DFT results

1. Hf$_{4}$ZrCo$_{5}$ (P4/mmm): DFT-PBEsol (remark: doubtful) net magnetization 0.34 μ_B/atom
2. Ti$_{4}$MnSe$_{8}$ (F$\bar{4}$3m), (001) slab, film 15.5 angstroms in thickness: DFT (r2SCAN) net magnetization 0.54 μ_B/atom
3. Er1 Ir2 Si2 (I4/mmm), (100) surface plane, 4.0 Å slab: r²SCAN+SOC net magnetization 0.58 μ_B/atom
4. Y$_{2}$CoSi$_{2}$ (C2/m): HSE12 net magnetization 0.50 μ_B/atom